Computed values

Within r2SCAN+D3(BJ)-ATM, Au6In3Sb2 (space group P21/c) is found to have a density of states within about 0.4 eV of the Fermi level of 0.307 states/eV per atom.
Within SevenNet-0 (machine-learned potential), MgRh2In (space group Cmcm) is found to have a bulk modulus of 142 GPa.
The (010) facet of GaAu₂Te₃ (space group Cc, No. 9) (13.1 Å thick) was studied in HSE06, where its density of states within about 0.2 eV of the Fermi level equals 0.415 states/eV per atom.
The (001) surface of YRu4Sn6 (space group I-42m) (4.9 Å film) was studied in HSE06, where its calculated band gap equals 0.00 eV.